Calculated properties

Compound & Space group & System & Theory & Remark & Result \\
\hline
ordered Ta1.5Nb0.5O5 & Cm & (001) biaxial strain, ε = -1.6% & evGW@r2SCAN & - & computed smallest direct gap 4.608 eV \\
Li2BaAsP & I4mm & - & vdW-DF-C09 & doubtful: the gap is so narrow that the bands may be crossed or inverted & computed smallest direct gap 0.457 eV \\
RbYbSe2 & R-3m & (0001) biaxial strain, ε = -1% & DFT-HSE06 & 4f levels left out & computed smallest direct gap 3.515 eV; energy difference ΔE with respect to the unstrained lattice 1.619 meV/atom; mean in-plane stress σ∥ (positive = tensile) -0.899 GPa \\
InBrF & C2/m & - & HSE06+D3(BJ) & - & computed smallest direct gap 3.008 eV \\
MgZn3Hg2Te6 & C2 & - & DFT-HSE06 & - & computed smallest direct gap 1.478 eV \\
Pb4Sb6S13 & P1 & P = 1.5 GPa & SG4 & - & computed smallest direct gap 0.876 eV \\
NOCl & Pnma & P = 4 GPa & HSE06+D3 & - & computed smallest direct gap 2.783 eV \\
YCuSTe & P2_1/c & - & DFT-HSE06 & - & computed smallest direct gap 1.183 eV; harmonic mean of the directional hole effective masses 0.434 m_0 \\
SrTlO6I & P312 & uniaxial strain ∥ [1-100]: -3% & DFT-HSE06 & - & computed smallest direct gap 3.460 eV; energy difference ΔE with respect to the unstrained lattice 4.922 meV/atom; uniaxial stress (+ tensile, − compressive) -3.310 GPa \\
Pb4CdTe5 & Immm & - & DFT-HSE06 & - & computed smallest direct gap 1.327 eV \\
Pb3SnSe2Te2 & P4mm & - & DFT-HSE06 & - & computed smallest direct gap 0.681 eV \\
In3Ga4SbAs6 & Cm & - & DFT-HSE06 & - & computed smallest direct gap 0.302 eV \\
BeZnTe2 & P-4m2 & (001) biaxial strain, ε = +0.75% & HSE06@PBE & - & computed smallest direct gap 2.740 eV \\
Pb6CdSnSe8 & P2/m & [100] axis strained by -1.5%, remaining dimensions unchanged & DFT-r2SCAN & - & computed smallest direct gap 0.279 eV \\
YBiIn2O6 & P-6m2 & - & DFT-r2SCAN & - & computed smallest direct gap 2.566 eV \\
ordered Sb2Se2Te0.5S0.5 & C2/m & - & DFT-HSE06 & - & computed smallest direct gap 0.309 eV \\
ordered Cd0.4Hg0.6Se & I-4m2 & - & r2SCAN0 & - & computed smallest direct gap 1.136 eV \\
KTlI2 & R-3m & P = 8 GPa & GLLB-SC & - & computed smallest direct gap 4.457 eV \\
AgAuZnSiSe4 & I-4 & - & MN15 & - & computed smallest direct gap 2.394 eV \\
C20H14N2 & P-1 & P = 2 GPa & DD-RSH-CAM & - & computed smallest direct gap 3.767 eV \\
ScAl3C3 & P63/mmc & - & evGW0@r2SCAN & - & computed smallest direct gap 2.453 eV \\
NaAlS2 & I-42d & - & MS2 & - & computed smallest direct gap 4.408 eV \\
MgCdSnPbS4 & I-4 & - & DFT-HSE06 & - & computed smallest direct gap 1.682 eV; harmonic mean of the directional hole effective masses 0.731 m_0 \\
B4P3As & R3m & - & GW (G0W0 from r2SCAN) & - & computed smallest direct gap 3.585 eV \\
ordered Ga0.25Al0.75Sb0.25As0.75 & P3m1 & (0001) biaxial strain, ε = +1.2% & DFT-r2SCAN & - & computed smallest direct gap 0.267 eV \\
SiCl3 & R-3 & -2.4% biaxial strain in (0001), no Poisson relaxation & HSE06+D3 & - & computed smallest direct gap 6.564 eV; harmonic mean of the directional hole effective masses 2.573 m_0; energy difference ΔE with respect to the unstrained lattice 2.015 meV/atom; mean in-plane stress σ∥ (positive = tensile) -0.387 GPa \\
C3H12GaN & R3m & P = 8 GPa & HSE06+D3 & - & computed smallest direct gap 6.852 eV \\
C3H6N8O & P21/c & at 2 GPa & DFT (LDA) & - & computed smallest direct gap 2.978 eV \\
ordered Mg0.5Cd0.5SnSb2 & I-4 & cell parameters taken from MgZnSn2Sb4 & DFT-HSE06 & - & computed smallest direct gap 0.825 eV \\
ordered InTe0.25Se0.5S0.25 & P3m1 & - & HSE06@PBE & - & computed smallest direct gap 0.838 eV \\
NaSrHfNbO6 & F-43m & - & GW (G0W0 from PBE) & - & computed smallest direct gap 3.847 eV \\
TlSbF8 & Amm2 & - & GW (G0W0 from r2SCAN) & - & computed smallest direct gap 4.438 eV; median optical transition energy 13.74 eV \\